Calculated properties

1. monoclinic Na$_{3}$GdI$_{6}$ in No. 5: r2SCAN (remark: the magnetic order is undecided) maximum on-site magnetic moment 7.01 μB, spontaneous magnetization 0.21 T, energy advantage of parallel spin alignment over the best alternative arrangement 0.0 meV per magnetic atom
2. trigonal Li$_{2}$MnO$_{2}$ in No. 164: r2SCAN calculated density 3.69 g/cm³, E$_{hull}$ (compound itself excluded from the hull) 39 meV per atom, cohesive energy 4.34 eV atom⁻¹
3. SrGd2O4 in Pnma: HSE06 calculated E$_{g}$^dir 5.04 eV
4. orthorhombic SrAg$_{2}$GeS$_{4}$(010) in No. 23: the study of adsorption in HSE06 (starting from r2SCAN's structures) CO adsorption energy (HSE06) -0.18 eV
5. Sr3AlHO4 in I4/mcm: DD-r2SCANH with spin-orbit coupling calculated E$_{g}$ 7.47 eV
6. CePd2Sn2 in P21/m, (10-1) surface: r2SCAN (remark: perhaps lowered by a distortion) surface energy 1.04 J m-2
7. monoclinic LiCaAlN$_{2}$ in No. 14: HSE06 calculated E$_{g}$^dir 4.04 eV
8. MoSi in P213: r2SCAN minimum anti-site pair energy 2.13 eV
9. LiCl in P63mc: HSE06+D3 calculated E$_{g}$^dir 7.56 eV, calculated density 1.82 g/cm³, E$_{hull}$ (compound itself excluded from the hull) 24 meV per atom; vs observed: LiCl (Fm-3m): density = 2.1 g/cm³ (298 K); LiCl (NaCl structure, Fm-3m): band gap = 9.4 eV
10. orthorhombic Zr$_{6}$ZnIn$_{5}$ in No. 65: r2SCAN modulus of rigidity 50 GPa, E-modulus 128 GPa
11. monoclinic RuVTe$_{3}$ in No. 11, compare: mixture: LDA DFT-LDA atomic volume 23.58 Å^3/atom, LDA formation energy -0.184 eV atom⁻¹, largest magnetic moment on any atom from DFT-LDA 0.00 μB
12. rhombohedral aluminium monosulfide in No. 160: r2SCAN+rVV10 formation enthalpy -1.02 eV atom⁻¹
13. trigonal Sr$_{3}$Ga$_{3}$Ge$_{2}$SbO$_{14}$ in No. 150: r2SCAN formation enthalpy -2.38 eV atom⁻¹
14. tetragonal TiTc$_{2}$ in No. 139: r2SCAN volume per atom 14.6 Å^3/atom
15. tetragonal HgIn$_{2}$SnP$_{4}$ in No. 121: HSE06+D3 formation enthalpy -0.15 eV atom⁻¹
16. tetragonal Cs$_{2}$Rb$_{4}$O(105) in No. 139: r2SCAN surface energy 0.07 J m-2